{"compound": "GeClF3", "space_group": "Cmc21", "system": "P = 3 GPa", "method": "r²SCAN0", "computed bandgap [eV]": 7.35}
{"compound": "n-decane (C10H22)", "method": "HISS", "computed bandgap [eV]": 8.85}
{"compound": "AsOI", "space_group": "P-1", "method": "DD-r²SCANH", "computed bandgap [eV]": 2.74}
{"compound": "C10H10FeN4O10", "space_group": "P-1", "system": "P = 3 GPa", "method": "PBEsol+DMFT", "computed bandgap [eV]": 1.18}